Simulation summary

When Al₃BS₆ (space group Pc, monoclinic) is calculated with r2SCAN, the TD-DFT optical penetration depth δ_p at λ = 30.4 nm is 297.8 nm, the TD-DFT optical penetration depth δ_p at λ = 58.4 nm is 19.4 nm, the TD-DFT reflectivity R at λ = 30.4 nm is 0.25 % and the TD-DFT reflectivity R at λ = 58.4 nm is 10.7 %.
When Li₃Sn₃Ge₂ (space group P6₃/mcm, hexagonal) is calculated with r2SCAN, the plasma frequency anisotropy ω_p,mid/ω_p,max along the principal axes is 0.65, the fraction of incident solar radiation absorbed by a flat surface is 18 %, the daylight transmittance at a film thickness of 10 nm is 13 %, the −ε_1/ε_2 at 532 nm is 1.56, the reflectance at 532 nm is 82 % and the reflectance difference between polarizations at 532 nm is 9 points.
We ran r2SCAN on Re₂OsIr (space group Pmm2, orthorhombic) and found that its bulk modulus K is 408 GPa.
We ran Boltzmann equation in r2SCAN+rVV10 on ZnIn₂GeN₄ (space group Pmn2₁, orthorhombic) (temperature: 300, grain: 20) and found that its directionally averaged lattice thermal conductivity κ_L at 300 K from the r2SCAN phonon BTE is 34.75 W/m-K, its minimum principal component of κ_ph(300 K) from the BTE at the r²SCAN level is 33.08 W/m-K, its κ_ph anisotropy ratio (max/min, 300 K, r2SCAN-BTE) is 1.15, its mean phonon Γ/ω at 300 K (r2SCAN BTE) is 0.65 %, its ratio of coherence conductivity κ_c to total lattice thermal conductivity κ_L at 300 K (BTE with the r2SCAN functional) is 0.37 % and its orientationally averaged lattice contribution to the thermal conductivity for a crystallite size of 20 nm at 300 K (vdW-corrected r2SCAN) is 5.3 W/m-K.
We ran r2SCAN+U on K2CuV2O7 (space group P-421m) and found that its enthalpy of formation is -2.16 eV per atom.
When La2MgO4 (space group Cmce) is calculated with HSE06, the calculated direct gap E_g^dir is 4.67 eV and the calculated band gap including spin-orbit coupling is 4.64 eV.
We ran PBEsol on a (423̄)-oriented Li₂Cu₅S₅ surface (space group C2, monoclinic) and found that its E_surf is 0.49 J/m^2.
When Sn3TeSe2 (space group Pnma) is calculated with r2SCAN+rVV10, the shear modulus G is 17 GPa and the elastic modulus is 43 GPa.
We ran r2SCAN on Sr₆ScAl(BO₃)₆ (space group R3̄, rhombohedral) and found that its total magnetic moment per atom is 0.00 μ_B/atom.
We ran r2SCAN+rVV10 on BiTe (space group Fm-3m) and found that its ħω_p,a is 10.37 eV, its plasma frequency for light polarized along b is 10.37 eV, its Drude plasma frequency for E ∥ c is 10.37 eV and its largest principal value of the plasma frequency tensor is 10.37 eV.
When a (303̄2)-oriented La₃PdGa₃Si₂ surface (space group P6̄2m, hexagonal) is calculated with r2SCAN, the work function is 3.32 eV.
When Pb₂Ce₂N₂Se₃ (space group R3̄m, rhombohedral) is calculated with r2SCAN, the total magnetic moment per atom is 0.00 μ_B/atom.
When SrO₃ (space group Aea2, orthorhombic) is calculated with Boltzmann equation in r2SCAN, the ratio of coherence conductivity κ_c to total lattice thermal conductivity κ_L at 300 K (BTE with the r2SCAN functional) is 11.37 %, the κ_ph anisotropy ratio (max/min, 300 K, r2SCAN-BTE) is 1.20, the minimum principal component of κ_ph(300 K) from the BTE at the r²SCAN level is 2.20 W/m-K, the mean phonon Γ/ω at 300 K (r2SCAN BTE) is 7.72 % and the isotropic average of the lattice thermal conductivity at 300 K at the r2SCAN level is 2.45 W/m-K.
We ran HSE06 on LiZrPtIn (space group F4̄3m, cubic) and found that its total magnetic moment per atom is 0.00 μ_B/atom.
We ran r2SCAN on the (110) surface of RbTlZnSiTe4 (space group I222) and found that its E_surf is 0.15 J/m^2.
We ran HSE06 on RhNbO4 (space group I41md) and found that its calculated VBM–CBM gap is 2.52 eV.
We ran HSE06 on LiMg₂AlSe₄ (space group I4̄2m, tetragonal) and found that its enthalpy of formation is -1.32 eV per atom.
We ran r2SCAN on KBaYS₃ (space group C2/m, monoclinic) and found that its shear modulus G is 28 GPa and its elastic modulus is 71 GPa.
When Ba2PI (space group R-3m) is calculated with r2SCAN+rVV10, the total magnetic moment per atom is 0.00 μ_B/atom.
When Li3Mo2N4 (space group R-3m) (spin-orbit: if heavy) is calculated with anisotropic Eliashberg theory in r2SCAN, the anisotropic Eliashberg T_c (r2SCAN, with any spin-orbit correction) is 1.0 K.
When CdInGaGeN₄ (space group Pc, monoclinic) is calculated with r2SCANh, the calculated direct gap E_g^dir is 1.91 eV, the calculated band gap including spin-orbit coupling is 1.91 eV, the mass per unit volume is 6.75 g/cm³ and the ΔE vs. competing phases is 6 meV atom⁻¹.
When aluminum antimonide (AlSb) (space group P4₂/mnm, tetragonal) is calculated with G0W0 from r2SCAN (with r2SCAN's spin-orbit coupling added), the calculated smallest direct gap from G0W0 with spin-orbit coupling is 1.58 eV and the lowest direct bandgap relative to the fundamental bandgap (one-shot GW with spin-orbit interaction) is 0.20 eV.
We ran r2SCAN on CuAuAl₂Te₄ (space group I4̄, tetragonal) and found that its atomic volume is 28.6 Å3/atom.
We ran HSE06 with independent particles, at long wavelengths on LuYO3 (space group P63/mmc) and found that its static birefringence Δn (HSE06, IPA) is 0.051 and its static refractive index (HSE06, independent-particle approximation) is 1.87.
We ran r2SCAN on a (331)-oriented ScCuGe surface (space group F4̄3m, cubic) and found that its E_surf is 1.75 J/m^2.
We ran optB86b-vdW on CsCuMgTe₃ (space group Cmcm, orthorhombic) and found that its atomic volume is 30.0 Å3/atom.
We ran r2SCAN+rVV10 on the (01-13) surface of SnTe2 (space group P-3m1) and found that its work function is 5.04 eV.
We ran HSE06 with spin-orbit coupling where it matters, over all directions on MgAs₂Cl₂ (space group R3̄m, rhombohedral) and found that its CBM effective mass is 0.35 m₀.
We ran PBEsol, with HSE06's band energies on In₃AlO₆ (space group R3̄, rhombohedral) (carriers: electrons) and found that its electron mobility μ_e along the most favorable axis, from full electron–phonon matrix elements is 410 cm²/Vs, its electron mobility perpendicular to the c axis in a tetragonal, trigonal or hexagonal crystal is 400 cm²/Vs, its electron mobility along the c axis of a tetragonal, trigonal or hexagonal crystal is 370 cm²/Vs, its μ(m*_DOS/m_0)^(3/2) for electrons is 52 cm²/Vs, its τ_m (electrons) is 60 fs and its abs(S) at n_e = 10¹⁸ cm⁻³ (same model) is 270 μV/K.
When Cd₂GaNbO₆ (space group P2₁/c, monoclinic) is calculated with r2SCANh, of the electrons alone, at long wavelengths, the optical anisotropy Δn is 0.024 and the refractive index (RI) is 2.205.
We ran r2SCAN on TaS2 (space group P63/mmc) and found that its shear modulus G is 25 GPa and its elastic modulus is 61 GPa.
When Sb2Te3 (space group C2/m) (temperature: 600, bands: hse06, carriers: electrons, doping: 19) is calculated with strained cells' levels (r2SCAN, without spin-orbit coupling), the conduction-band deformation potential is 1.3 eV.